{"formula": "low quartz (silicon dioxide)", "case": "defect pair of an interstitial hydrogen atom and an aluminum atom occupying a silicon lattice site (H_i–Al_Si), charge -1, spin 1/2, about C1 symmetry, nucleus: O with 2 Si at 1.60 to 1.61 Å, 2.34 Å from the atom with the most spin", "xc": "HSE", "remark": "this charge is never the stable one", "net p spin on the atom (in its PAW sphere) [electrons]": 0.017}
{"formula": "monoclinic hafnium dioxide", "case": "defect pair of an oxygen monovacancy and an aluminum atom occupying a hafnium lattice site (V_O–Al_Hf), charge 0, spin 1/2, on the O site with 3 Hf at a mean 2.08 Å, about C1 symmetry, nucleus: O with 3 Hf at 2.06 to 2.10 Å, 2.1 Å from the atom with the most spin", "xc": "HSE", "net p spin on the atom (in its PAW sphere) [electrons]": 0.008}
{"formula": "β-Si3N4", "sg": "P63/m", "case": "vacancy of Si next to interstitial O, charge -3, spin 1/2, about Cs symmetry, nucleus: O with 1 N at 1.33 Å, part of the defect and with the most spin", "xc": "HSE", "net p spin on the atom (in its PAW sphere) [electrons]": 0.510}
{"formula": "corundum (aluminium oxide)", "case": "defect pair of an interstitial hydrogen atom and an interstitial hydrogen atom (H_i–H_i), charge +1, spin 1/2, about C1 symmetry, nucleus: O with 4 Al at 1.86 to 2.00 Å and 2 H at 1.99 to 2.12 Å, 2.12 Å from the atom with the most spin", "xc": "HSE", "remark": "this charge is never the stable one", "net p spin on the atom (in its PAW sphere) [electrons]": 0.042}